Computed values

formula & symmetry & case & theory & remark & result & measured \\
\hline
Rh & - & pressurized to 10 GPa & DFT (PBE) & - & DOS near E$_{F}$ (about ±0.2 eV) 1.285 states/eV per atom; mean carrier speed at the Fermi energy 6.153 10⁵ m/s & - \\
MgLi$_{2}$ & No. 227 & (001) plane strained biaxially by +1% & DFT (PBEsol) & - & DOS near E$_{F}$ (about ±0.2 eV) 0.531 states/eV per atom; ΔE vs. the undeformed cell 0.476 meV/atom; ⟨σ$_{∥}$⟩ (tension positive) 0.420 GPa & - \\
TaWC2 & R-3m & - & DFT (PBEsol) & - & DOS near E$_{F}$ (about ±0.2 eV) 0.381 states/eV per atom; mean carrier speed at the Fermi energy 7.343 10⁵ m/s & - \\
Ag & - & - & DFT (PBE) & doubtful & DOS near E$_{F}$ (about ±0.2 eV) 0.263 states/eV per atom; mean carrier speed at the Fermi energy 14.19 10⁵ m/s & - \\
Ti2TaNbN4 & P2/m & at 12 GPa & DFT (PBE) & - & DOS near E$_{F}$ (about ±0.2 eV) 0.418 states/eV per atom & - \\
wurtzite GaBi & - & pressurized to 2 GPa & DFT (r2SCAN) & - & DOS near E$_{F}$ (about ±0.2 eV) 0.035 states/eV per atom & - \\
PdSe$_{2}$ & No. 194 & - & rev-vdW-DF2 & - & DOS near E$_{F}$ (about ±0.2 eV) 0.557 states/eV per atom; energy relative to the pyrite phase 221.7 meV/atom & - \\
Fe$_{7}$Ni & No. 187 & - & LAK & - & DOS near E$_{F}$ (about ±0.2 eV) 0.880 states/eV per atom; degree of spin polarisation around E$_{F}$ -75.19 %; largest single-site spin moment (m$_{max}$) 2.685 Bohr magnetons & - \\
Ni$_{2}$AgSn & No. 225 & (110) plane strained biaxially by +2.4% & DFT (PBEsol) & - & DOS near E$_{F}$ (about ±0.2 eV) 0.568 states/eV per atom; mean carrier speed at the Fermi energy 6.119 10⁵ m/s; ΔE vs. the undeformed cell 11.21 meV/atom; ⟨σ$_{∥}$⟩ (tension positive) 5.098 GPa & - \\
NbMoC$_{2}$ & No. 25 & (001) plane strained biaxially by -0.5% & DFT (r2SCAN) & - & DOS near E$_{F}$ (about ±0.2 eV) 0.607 states/eV per atom; mean carrier speed at the Fermi energy 3.679 10⁵ m/s; ΔE vs. the undeformed cell 1.213 meV/atom; ⟨σ$_{∥}$⟩ (tension positive) -3.497 GPa & - \\
TaSiC$_{2}$ & No. 156 & - & PW91 & - & DOS near E$_{F}$ (about ±0.2 eV) 0.209 states/eV per atom & - \\
rhombohedral LaFeO$_{3}$ & No. 167 & spin-polarized, FM & DFT (LDA) & - & DOS near E$_{F}$ (about ±0.2 eV) 0.624 states/eV per atom; degree of spin polarisation around E$_{F}$ -67.10 %; largest single-site spin moment (m$_{max}$) 2.624 Bohr magnetons & LaFeO3 (Pnma): ordered moment 4.6 μB (for Fe) \\
Co$_{2}$Ni$_{2}$GeSi$_{3}$ & No. 6 & - & LAK & - & DOS near E$_{F}$ (about ±0.2 eV) 0.308 states/eV per atom & - \\
ordered Hf$_{0.5}$Ti$_{0.5}$Si & No. 31 & uniaxial strain ε = -1% along [100] & WC & - & DOS near E$_{F}$ (about ±0.2 eV) 0.276 states/eV per atom & - \\
Pd5AuSn2 & Amm2 & at 4 GPa & WC+SOC & - & DOS near E$_{F}$ (about ±0.2 eV) 0.362 states/eV per atom & - \\
CaFe$_{2}$P$_{2}$ & No. 139 & - & PW91 & - & DOS near E$_{F}$ (about ±0.2 eV) 0.405 states/eV per atom & - \\
GaBNP & P3m1 & at 2 GPa & DFT (LDA) & - & DOS near E$_{F}$ (about ±0.2 eV) 0.164 states/eV per atom; mean carrier speed at the Fermi energy 11.75 10⁵ m/s & - \\
SnSi3C2Ge2 & Pmm2 & +2% biaxial strain in the (001) plane & rev-vdW-DF2 & - & DOS near E$_{F}$ (about ±0.2 eV) 0.227 states/eV per atom & - \\
Nb3W2Mo & P3m1 & +0.8% uniaxial strain along [11-20] & revPBE & - & DOS near E$_{F}$ (about ±0.2 eV) 0.656 states/eV per atom & - \\
Ti3Pt & Pm-3n & +3% uniaxial strain along [111] & DFT (r2SCAN) & - & DOS near E$_{F}$ (about ±0.2 eV) 1.153 states/eV per atom & - \\
Cu$_{6}$SnSb & No. 25 & - & BLYP & doubtful: it relaxed to a cell whose proportions differ from the given one's by over 8% & DOS near E$_{F}$ (about ±0.2 eV) 0.289 states/eV per atom & - \\
MoRu & No. 187 & - & DFT (PBEsol) & - & DOS near E$_{F}$ (about ±0.2 eV) 0.893 states/eV per atom; mean carrier speed at the Fermi energy 5.106 10⁵ m/s & - \\
Ta$_{3}$Hf$_{2}$N$_{5}$ & No. 38 & - & DFT (LDA) & - & DOS near E$_{F}$ (about ±0.2 eV) 0.444 states/eV per atom & - \\
LuCoMnO$_{4}$ & No. 160 & (0001) plane strained biaxially by -3% & WC & - & DOS near E$_{F}$ (about ±0.2 eV) 0.292 states/eV per atom; degree of spin polarisation around E$_{F}$ -77.72 %; largest single-site spin moment (m$_{max}$) 3.558 Bohr magnetons & - \\